DFT results

According to optB88-vdW//r²SCAN+rVV10, the reaction O-H* + Mo(NtBu)2(NMe2)2 → O-Mo(NtBu)2(NMe2)* + HNMe2 (Mo(NtBu)2(NMe2)2 = bis(tert-butylimido)bis(dimethylamido)molybdenum) at a full inhibitor layer of (dimethylamino)trimethylsilane (bound by SiMe3(NMe2) + H* → SiC3H9* + C2H7N; 2.8 per nm²) on amorphous SiO₂ with 4.1×10¹⁴ OH/cm² (1.45 nm² cell) (remark: not checked against measurements; one patch of a glass that a learned potential made; the slab has a lower form) has a transition-state energy (relative to the separated reactants) of 1.11 eV, an activation barrier (from the adsorbed state) of 2.12 eV, a reaction energy (from the separated reactants to the adsorbed products) of 1.11 eV and a reaction energy (from the separated reactants to the separated products) of 0.75 eV.
At the LAK on r²SCAN geometries level, a Zn atom (bonded to 4 O; to 5 O without the defect; 2.49 Å from the defect) at an O vacancy (charge 0; the missing O was bonded to 2 In, 1 Ga and 1 Zn; nearest metals Ga at 2.0 Å, Zn at 2.5 Å, In at 2.6 Å, In at 2.9 Å and Zn at 3.3 Å) in amorphous InGaZnO4 of low density (4.75 g/cm³) (remark: such values missed their lab check; a learned potential made the glass; the sign means little, as η is near 1) shows a quadrupole coupling C_Q of ⁶⁷Zn of 40.0 MHz.